- Al$_3$Ir(11$\bar{2}$0) slab [No. 166], film thickness 8.6 Å: r2SCAN average DOS within approximately ±0.2 eV of the Fermi level 0.432 states/eV per atom
- Ca$_2$N (calcium subnitride) [No. 166], (11$\bar{2}$0) surface plane, film thickness 8.9 Å: LDA average DOS within approximately ±0.2 eV of the Fermi level 0.348 states/eV per atom
- ordered IrGe$_{0.5}$Si$_{0.5}$(100) slab [No. 4], film thickness 9.7 Å: PBE average DOS within approximately ±0.2 eV of the Fermi level 0.400 states/eV per atom
- ordered Hf$_{0.5}$Zr$_{0.5}$ [No. 166]: PBE average DOS within approximately ±0.2 eV of the Fermi level 1.519 states/eV per atom, average Fermi velocity 4.468 10⁵ m/s, G$_{VRH}$ 38.38 GPa, aggregate Young's modulus Y (VRH) 102.4 GPa, elastic tensor component C$_{11}$ 168.5 GPa, elastic tensor component C$_{12}$ 77.07 GPa
- Ni$_2$CaAs$_2$(100) slab [No. 139], film thickness 6.2 Å: PBE average DOS within approximately ±0.2 eV of the Fermi level 0.565 states/eV per atom
- HfTiSi2 [P21/m], (010) surface, 3.7 Å film: PBE average DOS within approximately ±0.2 eV of the Fermi level 0.715 states/eV per atom
- CuAl2-type RhZr$_2$: LDA average DOS within approximately ±0.2 eV of the Fermi level 1.369 states/eV per atom
- MnP-type palladium monosilicide(100) slab, film thickness 11.1 Å: r2SCAN average DOS within approximately ±0.2 eV of the Fermi level 0.343 states/eV per atom
- TaHf$_3$SSe$_7$ [No. 8], two-dimensional structure, thickness of 2 layers: PBE average DOS within approximately ±0.2 eV of the Fermi level 0.318 states/eV per atom
- orthorhombic manganese monophosphide(100) slab, film thickness 7.8 Å: PBE average DOS within approximately ±0.2 eV of the Fermi level 0.690 states/eV per atom, spin polarization near the Fermi level -12.83 %, highest spin magnetic moment among all atomic sites 2.405 Bohr magnetons
- TiGeSi(100) slab [No. 43], film thickness 4.9 Å: LDA average DOS within approximately ±0.2 eV of the Fermi level 0.502 states/eV per atom
- AuCa$_3$(010) slab [No. 62], film thickness 14.6 Å: PBEsol average DOS within approximately ±0.2 eV of the Fermi level 0.892 states/eV per atom